Simulation summary

Ba6Sr4V6O25 in P3 | hybrid DFT (HSE06) | theoretical smallest direct band-gap energy Eg,dir: 3.84 eV
CsRbF2 in Pnma | hybrid DFT (HSE06) | theoretical smallest direct band-gap energy Eg,dir: 7.25 eV
Cd2InSbO6 in R3 | hybrid DFT (HSE06) | theoretical smallest direct band-gap energy Eg,dir: 2.68 eV
InI in Cmcm | HSE06+D3 | theoretical smallest direct band-gap energy Eg,dir: 1.45 eV | theoretical electronic band gap Eg with SOC included: 1.26 eV | density: 5.82 g cm⁻³ [measured: density 5.31 g/cm³ (orthorhombic, 298 K)]
Li5InAs2Te in I-4m2 | hybrid DFT (HSE06) | theoretical smallest direct band-gap energy Eg,dir: 1.64 eV | theoretical electronic band gap Eg with SOC included: 1.50 eV
ZnInAsSe in R3m | hybrid DFT (HSE06) | theoretical smallest direct band-gap energy Eg,dir: 1.02 eV | theoretical electronic band gap Eg with SOC included: 0.89 eV
LiCu3AlSbO6 in P-6c2 | hybrid DFT (HSE06) | theoretical smallest direct band-gap energy Eg,dir: 2.45 eV | theoretical electronic band gap Eg with SOC included: 2.45 eV
ZnBeTe2 in I-42d | r²SCANh | theoretical smallest direct band-gap energy Eg,dir: 2.96 eV | density: 5.39 g cm⁻³ | decomposition energy ΔEd (compound minus competing phases): 8 meV per atom